Formula & Symmetry & Case & Theory & Remark & Result \\
\hline
SrRh$_{6}$As$_{4}$ & P$\bar{6}$m2, no. 187 & Si-on-As substitution (9-fold site), site fraction 1/12 & mBEEF & - & density of states within about 0.4 eV of the Fermi level 0.445 states/eV per atom \\
MgCN2 & I-42d & (110) surface, 9.5 Å film & vdW-DF2 & doubtful: the cells may differ in a second way, such as a distortion that only some of them made, so their differences needn't come from the stated change & ionization potential 6.43 eV \\
L10 VRh (101) surface & - & film 6.5 angstroms in thickness & r²SCAN+rVV10 & - & density of states within about 0.2 eV of the Fermi level 1.133 states/eV per atom \\
MgZn$_{3}$STe$_{3}$ & Amm2, no. 38 & - & DFT-r2SCAN & - & bulk modulus 49 GPa \\
FrCs$_{2}$NbO$_{4}$ & I$\bar{4}$2m, no. 121 & - & mBJ & - & electron effective mass 0.57 m_e \\
CaLaAuZn (110) surface & F$\bar{4}$3m, no. 216 & film 7.7 angstroms in thickness & DFT-r2SCAN & - & work function 2.93 eV \\
AuCu$_{2}$Zn & - & (100) slab, slab thickness of about 8 Å & DFT-PBEsol & - & density of states within about 0.2 eV of the Fermi level 0.297 states/eV per atom \\
TiVS$_{2}$ & P$\bar{3}$1m, no. 162 & - & vdW-DF2 & - & density of states within about 0.4 eV of the Fermi level 0.988 states/eV per atom \\
Hg$_{3}$STe$_{2}$ & C2, no. 5 & Sb-on-Te substitution, site fraction 1/8 & mBEEF & doubtful: it includes the strain energy of another functional's geometry & substitution energy 1.10 eV \\
Pd4Ag3Cu & C2/m & Au substituting for Ag (next to 4 Ag and 8 Pd), 1 in 12 & DFT-r2SCAN & - & substitution energy -0.15 eV \\
HfZr$_{4}$C$_{5}$ & C2/m, no. 12 & neutral O interstitial, supercell size: 30 atoms & DFT-PBEsol & - & density of states within about 0.4 eV of the Fermi level 0.177 states/eV per atom \\
CoNi$_{2}$Cu$_{2}$Al$_{5}$ (110) surface & P4mm, no. 99 & film 6.1 angstroms in thickness & DFT-r2SCAN & - & surface energy 1.57 J/m2 \\
In$_{2}$Ti$_{2}$O$_{7}$ (110) surface & C2/m, no. 12 & film 15.6 angstroms in thickness & DFT-HSE06 & - & electron affinity 3.60 eV \\
Mo2Ga2C & P63/mmc & Ir substituting for Mo, 1 in 16 & r²SCAN+SOC & - & density of states within about 0.4 eV of the Fermi level 0.390 states/eV per atom \\
BaPdZn$_{2}$ & R3m, no. 160 & - & DFT-PBEsol & - & bulk modulus 52 GPa \\
MoCrAsP$_{3}$ & Cm, no. 8 & - & DFT (LDA) & doubtful: it includes the strain energy of another functional's geometry & energy of mixing from MoCrAs4 and MoCrP4 in the Cm structure 38.10 meV/atom \\